First-principles data

[DFT-r2SCAN] PtP2O7 in P-1: number of electrons in occupied 5d states per Pt atom = 7.6, Pt 5d-band center vs. VBM (occupied states) = -3.81 eV, number of electrons in occupied 3p states per P atom = 1.1, P 3p-band center vs. VBM (occupied states) = -6.41 eV, number of electrons in occupied 2p states per O atom = 5.0, O 2p-band center vs. VBM (occupied states) = -4.08 eV
[r2SCAN+rVV10] K₂TlYCl₆ in P2₁/c: number of electrons in occupied 3p states per Cl atom = 5.6, Cl 3p-band center vs. VBM (occupied states) = -1.66 eV